{"formula": "wurtzite gallium nitride", "sg": "P63mc", "case": "Pt_{Ga}, charge +1, spin 1, about Cs symmetry, nucleus: Ga with 4 N at 1.94 to 1.95 Å, 3.28 Å from the atom with the most spin, mean of 2 alike", "xc": "r2SCAN on HSE06 geometries", "remark": "the ground state is unsure", "quadrupole coupling eQVzz/h of ⁶⁹Ga [MHz]": 5.64, "net spin on the atom (in its Voronoi cell) [electrons]": 0.006}